DFT results

## Ba1 F1 Ga1 H4 (space group R3)
HSE results
theoretical energy band gap: 5.79 eV

## Bi1 Cl2 La1 O2 (space group Pmma)
r²SCAN results
theoretical energy band gap: 4.38 eV

## lunar caustic (space group P2₁/m)
HSE results
theoretical energy band gap: 3.74 eV

## Sr8Al12O21Te2 (space group Cm)
HSE results
theoretical energy band gap: 2.06 eV